Simulation summary

wurtzite ZnO in P63mc, Cu on Zn's site next to a vacancy of O, charge +2, spin 1/2, about Cs symmetry, nucleus: Zn with 4 O at 1.95 to 1.97 Å, 3.33 Å from the atom with the most spin, mean of 2 alike; r²SCAN on HSE06 geometries; C_Q(⁶⁷Zn): -4.25 MHz; net unpaired spin inside the atomic Voronoi polyhedron: 0.002 electrons